| compound | symmetry | theory | modulus of rigidity [GPa] | Young's modulus E [GPa] | experimental value |
|---|---|---|---|---|---|
| GeIr$_{4}$Mn$_{3}$ | R$\bar{3}$m, rhombohedral | DFT (r2SCAN) | 115 | 293 | - |
| AgCaSb | Pnma, orthorhombic | r²SCAN+rVV10 | 30 | 76 | - |
| PbFCl-type ClOPr | - | r²SCAN+rVV10 | 42 | 108 | - |
| Co$_{2}$PdSb$_{2}$ | Immm, orthorhombic | DFT (r2SCAN) | 26 | 70 | - |
| Au$_{2}$Se | P4/nmm, tetragonal | r²SCAN+rVV10 | 13.3 | 35.4 | - |
| Fe$_{15}$Pd | Pm$\bar{3}$m, cubic | DFT (r2SCAN) | 67 | 178 | - |
| Fe$_{4}$O$_{9}$Pb$_{3}$ | R$\bar{3}$, rhombohedral | r²SCAN+U | 29 | 78 | - |
| Fe$_{2}$NiO$_{4}$ | Pma2, orthorhombic | r²SCAN+U | 74 | 196 | Fe2NiO4 (Fd-3m): shear modulus = 73.4 GPa (polycrystal, 298 K), Young's modulus = 180 GPa |
| Be$_{4}$MoSc | P6$_{3}$/mmc, hexagonal | DFT (r2SCAN) | 96 | 231 | - |
| CaBeO2 | I-42d | DFT (r2SCAN) | 57 | 149 | - |
| Hf3Cr2GaN | Fd-3m | DFT (r2SCAN) | 97 | 238 | - |
| LiZrNTe | P3m1 | r²SCAN+rVV10 | 41 | 106 | - |